Computed values

Compound  Symmetry  System  Functional  Remark  Result
interstitial H near the interface of Al2O3 on In0.5Ga0.5As(110)  -  0.1 Å into the In0.5Ga0.5As from interface 2, the lower (110) face of In0.5Ga0.5As against Al2O3, bonded to 1 As at charge +1, bonded to 1 Ga at charge -1  TASK  one site in one model; its depth differs with its charge; the same calculation in HSE06 missed its lab check  transition level above valence band of In0.5Ga0.5As (+1/-1) 0.51 eV
the aqueous cleavage of the Ge-Si bond of GeH3-SiH3 (a cluster model of SiGe) by water (helped by NH3)  -  3 further explicit waters, etchant at 1 mol/L, direct path with no adduct  ωB97M-V/SMD//B3LYP-D4  this method missed its lab check  electronic energy of the reactant complex relative to the separated reactants -21.6 kJ/mol; electronic energy of the intermediate relative to the separated reactants (with the bond broken and a new group on the center) 84.5 kJ/mol; electronic energy of the second transition state relative to the separated reactants (H transfer) 107.0 kJ/mol; electronic energy of the product complex relative to the separated reactants -16.6 kJ/mol
hydroxylated monoclinic HfO2(-111), with 2.3 terminal OH and 2.3 bridging OH per nm²  -  band of the C-H stretch of CH bonded to two C and Ru (5 modes per cell) at the reacting site after the step O-H* + RuCp2 → O-Ru(C5H5)* + CpH, 1.3 nm² cell  r2SCAN+rVV10  such values missed their lab check in r2SCAN+rVV10; the product may have lower forms  harmonic wavenumber (intensity-weighted mean) 3233 cm-1; anharmonic wavenumber (Morse estimate) 3108 cm-1; harmonic wavenumber with D in place of H 2399 cm-1
breakdown of Ru(CH3)Cl(CO)3 already adsorbed on Al/Ru-terminated RuAl(110) into RuCl(CO)3* and CH3*  -  -  RPBE//rev-vdW-DF2  this method puts whole depositions too far uphill  reaction energy (each species adsorbed separately) 0.04 eV
single Co adatom at a close-packed step of Ta(110)  -  -  DFT-PBEsol  the same calculation in r2SCAN+rVV10 missed its lab check on metal adatoms; functionals disagree on its spin  adsorption energy at the step's foot, from the free atom (negative if bound) -6.113 eV
H2* + F* → HF* + H* on RhAl(110) (Al/Rh termination, precovered with 9.9 F per nm²)  -  surface cell area 1.01 nm²  RPBE//rev-vdW-DF2  the surface itself rearranges; it may split as it lands; the layer rearranges into a lower form than its reference; the layer has a lower arrangement that the search missed; the barrier may be too high, as the path starts above the reactants' lowest state; the search may have missed a lower arrangement of the layer; may include a further rebuilding of the surface; only an estimate, as no saddle converged  activation barrier from the separately adsorbed reactants 0.91 eV
GaSb (gallium antimonide)  F-43m  uniaxial tension along [111] superimposed on a constant hydrostatic pressure of 4 GPa, other stress components relaxed, stress and strain relative to the hydrostatic state  DFT-r2SCAN  on a k-mesh that may miss the band edges  calculated band gap (at 0% tensile strain) 0.82 eV; calculated band gap (at 1% tensile strain) 0.73 eV; calculated band gap (at 2.5% tensile strain) 0.58 eV; calculated band gap (at 5% tensile strain) 0.33 eV; calculated band gap (at 7.5% tensile strain) 0.00 eV; calculated band gap (at 10% tensile strain) 0.00 eV
α-cristobalite SiO2(101) slab bearing 4.9 single silanols (≡Si-OH) per square nanometer of surface  -  band of the O-H stretch of weakly hydrogen-bonded OH bonded to Si (the higher in wavenumber of 2 such; 3 modes per cell) at the reacting site before the step O-HfCl3* + Me2NNH2 → O-HfCl2(NHNMe2)* + HCl (earlier: HfCl4 binds at O-H and loses Cl as HCl), cell area 1.6 nm²  rev-vdW-DF2  not checked against measurements  infrared intensity (per cell, field normal to the surface) 77 km/mol